Calculations on AuIr₅Cr₂ (I4/mmm) with MACE-MPA-0 (machine-learned potential) yield a Voigt–Reuss–Hill shear modulus of 168.2 GPa, a polycrystalline Young's modulus (Hill) of 420.9 GPa, a highest Γ-point phonon frequency of the simulation cell of 215.2 cm-1, a CrIr₃–CrAu₃ mixing energy (Pm-3m endmembers as reference) of 162.1 meV atom⁻¹, a Hill-averaged Poisson ratio of 0.251 and a polycrystalline longitudinal elastic wave velocity vl of 5.275 km/s.

With SevenNet-l3i5 (machine-learned potential), we obtain for Ni₂Mo₃Ta (Fmm2) a Voigt–Reuss–Hill shear modulus of 37.19 GPa, a polycrystalline Young's modulus (Hill) of 105.4 GPa, a Hill-averaged Poisson ratio of 0.418, a polycrystalline longitudinal elastic wave velocity vl of 4.852 km/s, a polycrystalline transverse sound velocity of 1.825 km/s and a θD^el of 252.7 K.